First-principles data

cubic Hg3Se2Cl2(3 0 1) surface in I213, cubic was studied in r²SCAN+rVV10, where its surface energy equals 0.4 J/m2.

tetragonal CaHgZn2Te4(1 0 3) surface in I-42m, tetragonal was studied in r²SCAN+rVV10, where its surface energy equals 0.4 J/m2.

The (1 0 3) surface of pyrazine (C4H4N2) was studied in r²SCAN+rVV10, where its surface energy equals 0.2 J/m2.

Within r²SCAN, tetragonal Mo3Si4(1 1 0) surface in I4/mmm, tetragonal is found to have a surface energy of 2.2 J/m2.

Within r²SCAN+rVV10, orthorhombic Mn3Ni5(0 0 1) surface in Cmmm, orthorhombic is found to have a surface energy of 2.7 J/m2.

rhombohedral Ca3Mg2Ni13(10-17) surface in R-3m, rhombohedral was studied in r²SCAN, where its surface energy equals 1.6 J/m2.

monoclinic CrMnSi2(1 0 0) surface in P21, monoclinic was studied in r²SCAN, where its surface energy equals 1.9 J/m2.

Within r²SCAN+D4, the (111) surface of C3N3Cl3 in C2/c is found to have a surface energy of 0.1 J/m2.

Within r²SCAN, hexagonal TaCu2(11-20) surface in P6/mmm, hexagonal is found to have a surface energy of 2.5 J/m2.

orthorhombic Mg3Cu3Ga8(0 0 1) surface in Immm, orthorhombic was studied in r²SCAN, where its surface energy equals 0.8 J/m2.

tetragonal HfNi4As2(1 1 1) surface in P42/mnm, tetragonal (spin-unpolarized) was studied in r²SCAN, where its surface energy equals 1.6 J/m2.

Within r²SCAN, anti-CdI2-type Ta2C(0001) surface is found to have a surface energy of 3.1 J/m2.

Within r²SCAN, rhombohedral MgZrO3(11-20) surface in R3c, rhombohedral is found to have a surface energy of 1.7 J/m2.

monoclinic C6O2F4(1 1 0) surface in P21/c, monoclinic was studied in r²SCAN+rVV10, where its surface energy equals 0.2 J/m2.

Within r²SCAN, tetragonal Ag2GaBS4(1 0 1) surface in I-4, tetragonal is found to have a surface energy of 0.4 J/m2.

Within r²SCAN, orthorhombic Ti3NbC4(2 0 1) surface in Cmmm, orthorhombic is found to have a surface energy of 1.6 J/m2.